Relaxed structures from a DFT study of Sr on In's site in InAl3P4 (P-43m)

They can include metastable forms and reference structures, such as a clean host or a free molecule. Learned potentials proposed many of the starting structures, and made any amorphous part.

A periodic cell (Al18In5P24Sr, charge +2, net moment 1 μB), relaxed in DD-RSH-CAM:
48
Lattice="-5.5794 -5.5794 5.5794 -5.5794 5.5794 5.5794 -5.5794 0 -11.1589" pbc="T T T"
Al -8.294 -0.073 -8.374
P -6.928 1.324 -7.045
Al -8.367 -2.743 -5.653
Al -8.336 2.545 -5.657
In -5.52 -0.071 -5.529
P -7.087 -1.456 -4.113
P -9.779 1.458 -4.142
P -9.537 -3.915 -3.914
Al -8.455 -0.005 -2.808
Al -11.337 2.748 -2.845
Al -5.701 2.777 -2.826
Al -5.665 -2.788 -2.75
Al -11.218 -2.736 -2.741
Al -2.86 0.077 -2.715
P -12.76 1.333 -1.497
P -7.144 1.482 -1.456
P -9.824 4.028 -1.504
P -7.12 -4.144 -1.438
P -9.749 -1.43 -1.422
P -4.178 -1.433 -1.401
Sr -16.122 -0.274 -0.255
In -5.825 -0.104 -0.078
Al -8.443 -2.8 0.02
In -11.247 -0.002 0.012
Al -8.53 2.757 -0.006
P -12.762 -1.495 1.363
P -7.269 4.176 1.405
P -9.77 -4.105 1.49
P -7.128 -1.469 1.533
P -9.819 1.444 1.488
P -3.983 1.8 1.825
Al -6.077 2.709 2.732
Al -5.688 -2.841 2.847
Al -13.994 -0.098 2.845
Al -8.541 -0.048 2.818
P -3.915 3.403 3.426
P -4.141 -1.476 4.047
P -9.83 -1.523 4.129
P -7.039 -4.193 4.22
P -7.257 1.374 4.196
Al -8.35 -2.766 5.524
In -5.538 0.029 5.463
In -11.246 -0.05 5.585
Al -8.48 2.791 5.672
P -6.938 -1.464 6.9
P -7.046 4.136 6.936
P -9.833 1.404 7.061
Al -8.352 -0.092 8.125

A periodic cell (Al18In5P24Sr, charge +1), relaxed in DD-RSH-CAM with forces of up to 0.12 eV/Å left:
48
Lattice="-5.5794 -5.5794 5.5794 -5.5794 5.5794 5.5794 -5.5794 0 -11.1589" pbc="T T T"
P -9.709 -1.486 -7.025
P -7.048 1.407 -7.038
Sr -11.067 -5.183 -5.662
Al -8.268 -2.734 -5.614
In -5.557 -0.013 -5.612
Al -8.382 2.75 -5.591
P -6.997 -1.434 -4.105
P -9.711 1.439 -4.122
P -12.603 4.109 -4.133
P -9.406 -3.857 -3.806
Al -2.866 -0.092 -2.862
Al -13.931 -0.063 -2.798
Al -8.382 0 -2.796
Al -11.187 2.776 -2.814
Al -5.602 2.769 -2.79
Al -11.216 -2.742 -2.696
P -12.617 1.417 -1.461
P -7.049 1.44 -1.463
P -9.709 4.071 -1.451
P -7.026 -4.127 -1.429
P -4.122 -1.502 -1.443
P -9.701 -1.436 -1.424
Al -8.376 -2.799 0.005
In -11.169 0.006 0.035
In -5.574 -0.007 -0.046
Al -8.373 2.755 0.005
P -9.724 -4.127 1.439
P -12.621 -1.489 1.442
P -7.051 -1.432 1.43
P -9.702 1.442 1.471
P -4.133 1.401 1.453
P -7.03 4.084 1.45
Al -5.538 -2.737 2.697
Al -2.778 -0.065 2.767
Al -8.373 0 2.806
Al -5.576 2.748 2.791
Al -11.152 2.767 2.797
Al -13.883 -0.092 2.869
P -7.347 -3.862 3.823
P -4.059 4.02 4.05
P -9.75 -1.44 4.112
P -7.039 1.437 4.13
Al -8.474 -2.744 5.622
In -11.171 -0.001 5.613
In -5.566 0 5.564
Al -8.338 2.777 5.608
P -7.009 -1.484 6.998
P -9.684 1.421 7.047

A periodic cell (Al18In5P24Sr, net moment 1 μB), relaxed in DD-RSH-CAM with forces of up to 0.11 eV/Å left:
48
Lattice="-5.5794 -5.5794 5.5794 -5.5794 5.5794 5.5794 -5.5794 0 -11.1589" pbc="T T T"
P -7.038 1.397 -7.059
Al -8.29 -2.69 -5.629
In -5.533 0.016 -5.609
Al -8.387 2.74 -5.634
Sr -10.864 -5.405 -5.421
P -6.996 -1.404 -4.122
P -9.725 1.453 -4.136
P -9.363 -3.752 -3.747
Al -5.574 -2.786 -2.792
Al -8.389 0.02 -2.802
Al -2.794 0.005 -2.802
Al -11.224 2.755 -2.804
Al -5.6 2.785 -2.804
Al -11.244 -2.696 -2.71
P -4.117 -1.475 -1.479
P -7.048 1.453 -1.472
P -9.724 4.083 -1.476
P -7.012 -4.107 -1.416
P -9.717 -1.409 -1.423
P -12.652 1.408 -1.446
In -5.58 -0.022 -0.052
Al -8.382 -2.773 0.011
In -11.185 0.018 0.043
Al -8.378 2.774 -0.009
P -9.711 -4.113 1.445
P -12.655 -1.48 1.432
P -7.046 -1.428 1.426
P -4.139 1.417 1.402
P -7.06 4.106 1.441
P -9.712 1.459 1.459
Al -2.819 -0.048 2.746
Al -5.597 2.737 2.738
Al -5.633 -2.796 2.761
Al -8.383 -0.007 2.784
Al -13.875 -0.053 2.882
P -7.105 -4.081 4.049
P -4.053 3.973 3.979
P -4.155 -1.47 4.11
P -9.741 -1.448 4.102
P -7.055 1.441 4.108
Al -8.401 -2.808 5.525
In -11.157 -0.024 5.606
In -5.582 0.003 5.551
Al -8.383 2.768 5.581
P -7.039 -1.462 6.975
P -9.724 1.44 7.038
P -7.101 4.045 7.064
Al -8.386 -0.052 8.328

A periodic cell (Al18In5P24Sr, charge -1), relaxed in DD-RSH-CAM:
48
Lattice="-5.5794 -5.5794 5.5794 -5.5794 5.5794 5.5794 -5.5794 0 -11.1589" pbc="T T T"
P -7.013 1.423 -7.069
P -9.72 -1.465 -7.017
Sr -11.158 -5.532 -5.575
Al -8.335 -2.756 -5.551
In -5.551 0.002 -5.623
Al -8.346 2.75 -5.614
P -6.987 -1.412 -4.125
P -9.702 1.458 -4.127
P -9.541 -3.963 -3.961
P -12.736 3.967 -3.998
Al -11.134 -2.753 -2.764
Al -5.574 -2.779 -2.782
Al -13.927 -0.041 -2.797
Al -8.369 0.008 -2.799
Al -2.815 0.026 -2.828
Al -11.185 2.745 -2.761
P -4.096 -1.469 -1.469
P -7.036 1.468 -1.475
P -9.687 4.101 -1.473
P -7.012 -4.108 -1.42
P -9.705 -1.405 -1.423
P -12.624 1.42 -1.413
In -5.564 0.004 -0.059
Al -8.367 -2.763 -0.002
In -11.167 0.002 0.049
Al -8.368 2.785 -0.002
P -9.724 -4.107 1.415
P -7.029 -1.402 1.414
P -4.111 1.421 1.408
P -12.638 -1.466 1.461
P -9.701 1.467 1.47
P -7.048 4.105 1.464
Al -11.164 -2.779 2.775
Al -5.603 -2.754 2.756
Al -13.92 0.026 2.821
Al -8.366 0.008 2.792
Al -2.811 -0.043 2.793
Al -5.553 2.748 2.756
P -7.191 -3.967 3.957
P -4.005 3.972 3.996
P -9.744 -1.416 4.117
P -7.034 1.458 4.121
Al -8.399 -2.758 5.544
In -11.18 0 5.612
In -5.577 0.001 5.575
Al -8.392 2.747 5.608
P -7.016 -1.463 7.009
P -9.724 1.421 7.063

A periodic cell (Al18In5P24Sr, net moment 1 μB), relaxed in DD-RSH-CAM:
48
Lattice="-5.5794 -5.5794 5.5794 -5.5794 5.5794 5.5794 -5.5794 0 -11.1589" pbc="T T T"
Al -8.342 -0.058 -8.343
P -9.62 4.027 -7.079
P -9.688 -1.47 -6.986
P -7.009 1.43 -7.039
In -11.139 0.003 -5.565
In -5.558 -0.027 -5.614
Al -8.351 2.758 -5.584
Al -8.328 -2.808 -5.525
P -12.57 -1.47 -4.122
P -6.99 -1.44 -4.112
P -9.679 1.442 -4.106
P -9.616 -4.073 -4.037
P -12.654 4.01 -4.023
Al -2.861 -0.06 -2.875
Al -11.108 -2.802 -2.763
Al -13.911 -0.054 -2.755
Al -8.354 -0.012 -2.787
Al -11.149 2.746 -2.756
Al -5.587 2.793 -2.792
P -7.027 1.457 -1.462
P -9.667 4.092 -1.453
P -7.022 -4.119 -1.437
P -4.086 -1.494 -1.436
P -9.7 -1.428 -1.43
P -12.598 1.419 -1.412
In -5.551 0.005 -0.05
Al -8.358 -2.772 -0.016
In -11.156 -0.014 0.05
Al -8.355 2.773 0.011
P -9.715 -4.102 1.421
P -7.027 -1.416 1.428
P -4.097 1.398 1.446
P -12.624 -1.476 1.474
P -9.69 1.459 1.475
P -7.009 4.086 1.475
Al -5.502 -2.705 2.712
Al -13.936 0.004 2.804
Al -8.353 0.02 2.801
Al -11.147 2.784 2.802
Al -5.52 2.75 2.803
P -7.381 -3.767 3.76
P -9.731 -1.418 4.117
P -7.016 1.45 4.135
Sr -5.789 -5.385 5.392
Al -8.446 -2.704 5.634
In -11.187 0.01 5.606
Al -8.342 2.747 5.636
P -9.694 1.398 7.061

A periodic cell (Al18In5P24Sr, charge +3, net moment 2 μB), relaxed in DD-RSH-CAM with forces of up to 0.10 eV/Å left:
48
Lattice="-5.5794 -5.5794 5.5794 -5.5794 5.5794 5.5794 -5.5794 0 -11.1589" pbc="T T T"
Al -8.398 0.068 -8.279
P -6.876 1.35 -7.048
Al -8.358 -2.733 -5.668
Al -8.271 2.59 -5.675
Sr -10.663 5.061 -5.598
In -5.507 -0.076 -5.524
P -9.75 1.488 -4.195
P -7.088 -1.443 -4.136
P -9.544 -3.928 -3.972
Al -5.671 -2.797 -2.798
Al -11.188 -2.714 -2.776
Al -8.439 0.02 -2.827
Al -11.232 2.701 -2.783
Al -5.669 2.784 -2.829
Al -2.837 0.097 -2.72
P -9.724 -1.421 -1.451
P -4.193 -1.431 -1.467
P -12.738 1.356 -1.504
P -7.126 1.491 -1.467
P -9.784 4.065 -1.512
P -7.103 -4.128 -1.445
In -5.892 -0.199 -0.148
Al -8.445 -2.801 0.011
In -11.216 -0.007 -0.011
Al -8.506 2.763 -0.015
P -12.728 -1.474 1.364
P -7.265 4.198 1.392
P -9.758 -4.106 1.481
P -7.132 -1.493 1.548
P -9.807 1.45 1.458
P -1.751 -1.613 1.586
P -3.992 1.899 1.851
Al -6.066 2.739 2.703
Al -13.958 -0.065 2.828
Al -8.537 -0.038 2.796
Al -5.7 -2.879 2.867
P -3.898 3.471 3.455
P -9.798 -1.521 4.124
P -4.164 -1.48 4.052
P -7.233 1.388 4.166
P -6.996 -4.267 4.293
Al -8.32 -2.76 5.517
In -5.555 0.043 5.473
In -11.243 -0.066 5.556
Al -8.589 2.723 5.564
P -6.943 -1.439 6.907
P -9.853 1.398 7.053
Al -8.358 -0.065 8.144
